Calculated properties

formula & symmetry & method & high-frequency dielectric constant & ionic dielectric constant & RI & double refraction & reflectance R (hν < Eg) & electronic polarizability volume [Å³ per formula unit] \\
\hline
Ba2VSe4 & P21/m & r²SCAN+U+rVV10 and HSE06 & 6.03 & 6.25 & 2.45 & 0.275 & 0.177 & 31.6 \\